DFT results

Q: What does optB86b-vdW give for Cs2NaTa3O9 (P-3m1) (remark: doubtful)?
A: The direction-averaged hole mass mh (harmonic mean) is 1.493 m_0.

Q: What does vdW-DF-cx give for BiSeI (P63mc)?
A: The direction-averaged hole mass mh (harmonic mean) is 0.900 m_0, the arithmetic mean of the Voigt and Reuss shear moduli is 13.49 GPa, the VRH Young's modulus is 34.31 GPa, the elastic constant C11 is 51.71 GPa and the elastic constant C12 is 21.34 GPa.

Q: What does GGA-PBEsol give for MgGaScSe2Te2 (C2)?
A: The direction-averaged hole mass mh (harmonic mean) is 0.841 m_0, the arithmetic mean of the Voigt and Reuss shear moduli is 10.00 GPa, the VRH Young's modulus is 26.54 GPa, the Poisson's ratio νH in the Hill approximation is 0.327 and the longitudinal wave speed cL in a polycrystal is 2.973 km s⁻¹.

Task: estimate the LDA result for AgSnSeF (P4/nmm).
Answer: direction-averaged hole mass mh (harmonic mean) 0.455 m_0

Task: estimate the r2SCAN+rVV10 result for RaPbSO6 (P312) (remark: doubtful).
Answer: direction-averaged hole mass mh (harmonic mean) 5.092 m_0

Q: What does r²SCAN give for CaSnSe2 (R-3m)?
A: The direction-averaged hole mass mh (harmonic mean) is 0.273 m_0.

Task: estimate the SOGGA result for Ba2CN2BrI (Cm).
Answer: direction-averaged hole mass mh (harmonic mean) 1.391 m_0

Q: What does GGA-PBEsol give for Be2Zn4S2Te3Se (C2)?
A: The direction-averaged hole mass mh (harmonic mean) is 0.278 m_0, the arithmetic mean of the Voigt and Reuss shear moduli is 31.25 GPa, the VRH Young's modulus is 80.58 GPa, the max. Γ phonon freq. (computed cell) is 493.3 1/cm, the energy of mixing ΔE_mix (reference states: BeZn2SSe2 and BeZn2STe2, both in space group Imm2) is 6.890 meV atom⁻¹ and the Poisson's ratio νH in the Hill approximation is 0.289.

Task: estimate the GGA-PBEsol result for LiInSe2 (I4_1/amd) (remark: doubtful).
Answer: direction-averaged hole mass mh (harmonic mean) 0.565 m_0

Q: What does LDA give for V2CdCl6 (C2/m) (remark: not the ground state; doubtful)?
A: The direction-averaged hole mass mh (harmonic mean) is 4.862 m_0.

Q: What does r2SCAN+SOC give for SrCa2Sb2 (P-3m1)?
A: The direction-averaged hole mass mh (harmonic mean) is 0.499 m_0.

Q: What does r²SCAN give for Sr4H5F3 (P-43m)?
A: The direction-averaged hole mass mh (harmonic mean) is 1.177 m_0, the arithmetic mean of the Voigt and Reuss shear moduli is 30.77 GPa, the VRH Young's modulus is 76.54 GPa, the max. Γ phonon freq. (computed cell) is 980.6 1/cm, the energy of mixing ΔE_mix (reference states: SrF2 and SrH2, both in space group Fm-3m) is 2.549 meV atom⁻¹ and the Poisson's ratio νH in the Hill approximation is 0.244.